First-principles data

crystal  case  theory  remark  result
clean Mo(110) single-crystal surface  ordered monolayer of the amine C18H39N (R-NH2 → RNH2*, R = octadecyl)  BEEF-vdW on rev-vdW-DF2 geometries  this kind of calculation missed its lab check  grafting density giving the lowest per-molecule energy (of 3.58, 4.09 and 4.77) 4.77 molecules/nm²
bare (111)-oriented Cu2O surface  ordered monolayer of the alcohol C4H10O (R-OH → RO* + H*, R = butyl, H* on a surface anion)  optB88-vdW on rev-vdW-DF2 geometries  this kind of calculation missed its lab check; a non-stoichiometric surface may be more stable; at one density or more, not every molecule is bonded to the surface; at one density or more, protons moved, so the layer isn't quite the equation's product; at one density or more, includes a rearrangement of the surface  grafting density that minimizes the energy per molecule (candidates 3.23 and 4.84) 3.23 molecules/nm²
clean W(110) single-crystal surface  ordered monolayer of the sulfonic acid C12H26O3S (R-SO3H → RSO3* + ½ H2, R = dodecyl)  BEEF-vdW on rev-vdW-DF2 geometries  this kind of calculation missed its lab check  grafting density giving the lowest per-molecule energy (of 3.54, 4.04 and 4.72) 4.04 molecules/nm²
clean Cu(111) single-crystal surface  ordered monolayer of the thiol C7H8S (R-SH → RS* + ½ H2, R = benzyl)  BEEF-vdW on rev-vdW-DF2 geometries  this kind of calculation missed its lab check; without the metal adatoms that real thiolates bind  grafting density giving the lowest per-molecule energy (of 3.64, 4.55 and 5.21) 4.55 molecules/nm²